DFT results

Q: What does HSE06@PBE give for AlB2P3 (space group No. 156) (ε_[0001] = -1%, uniaxial)?
A: The calculated smallest valence-to-conduction band gap at the same k-point is 2.356 eV.

Q: What does DFT (PBE) give for Al3InP4 (space group No. 215) (ordered, space group P-42m)?
A: The energy relative to the P-43m ordering is -0.001 meV atom⁻¹.

Q: What does DFT-LDA give for Tl3VSe4 (space group No. 217) (-4.5% biaxial strain parallel to (001), zero out-of-plane strain)?
A: The E_strain is 30.56 meV atom⁻¹ and the average in-plane stress (tensile positive) is -4.491 GPa.

Task: estimate the DFT-LDA result for GaB2N2As (space group No. 156) (under an applied pressure of 2.5 GPa).
Answer: mean atomic volume 10 Å³ per atom

Q: What does PET-OMat-S+D3(BJ) (machine-learned potential) give for CaF2 (space group Fm-3m) (+1% biaxial strain in the (001) plane)?
A: The E_strain is 1.512 meV atom⁻¹ and the average in-plane stress (tensile positive) is 1.749 GPa.

Task: estimate the DFT-LDA result for HfZrO4 (space group Cmmm).
Answer: mean atomic volume 12 Å³ per atom

Q: What does GFN1-xTB (tight binding) give for Si5Ge3Sn2 (space group No. 160) ((0001)-plane biaxial strain: -1.5%)?
A: The E_strain is 4.713 meV atom⁻¹ and the average in-plane stress (tensile positive) is -1.862 GPa.

Q: What does SCAN give for Ba4SrO5 (space group No. 139) (remark: doubtful: it includes the strain energy of another functional's geometry)?
A: The ΔHf is -2.8 eV/atom.